r2SCAN+D3(BJ) predicts that Sr2Ca2Mg2Sb2AsP (Cm, no. 8) has a hole conductivity effective mass (directional harmonic mean) of 0.343 m₀ and a mixing enthalpy with respect to Cm Sr2Ca2Mg2AsP3 and Cm Sr2Ca2Mg2Sb3As of 20.24 meV per atom. r2SCAN+rVV10 predicts that Al2SSe2 (I41md) has a hole conductivity effective mass (directional harmonic mean) of 0.530 m₀. GGA-PBEsol gives Sr4N2HI (R-3m, no. 166) (remark: doubtful) a hole conductivity effective mass (directional harmonic mean) of 3.177 m₀. LDA predicts that Cd3ZnS3Te (Pm) has a hole conductivity effective mass (directional harmonic mean) of 0.232 m₀, a shear modulus (VRH average) of 19.67 GPa, a Hill Young's modulus EH of 53.38 GPa, a polycrystalline Poisson's ratio ν (Hill average) of 0.357 and a longitudinal sound velocity vl (polycrystalline) of 4.121 km s⁻¹.